Crystal; Symmetry; System; Theory; Result
Sn2SSe3; P3m1; -; PBE+D3(BJ); "unit-cell parameter a 3.797 angstrom; c-axis lattice parameter 11.92 angstrom; mass density 5.651 g/cm^3; ⟨dNN⟩ 2.686 angstrom"
Co1 Ni3 Si4; No. 146; +1% [0001] uniaxial strain; DFT (PBEsol); "unit-cell parameter a 6.271 angstrom; c-axis lattice parameter 7.723 angstrom; mass density 6.579 g/cm^3; ⟨dNN⟩ 2.332 angstrom; minimum first-shell distance around Co 2.316 angstrom; maximum first-shell Co–neighbour separation r_max 2.404 angstrom"